Q: What does PW6B95-D3(BJ)//ωB97X-D3(BJ) give for the reactant complex of the gas-phase ligand exchange ScCp2Cl + Si2H6 → ScHCp2 + SiH3SiH2Cl (spin multiplicity 1) (remark: not checked against measurements)?
A: The enthalpy at 298 K relative to the separated reactants is -37.7 kJ/mol.